clean 4H-SiC(11-20) after uptake of 3.7 HCl/nm², A = 1.07 nm² per surface cell by r2SCAN+rVV10 (remark: from a provisional projection) => mean H-C ICOHP (added H bonded to 1 C) -8.02 eV, mean H-C bond order ICOBI (added H bonded to 1 C) 0.87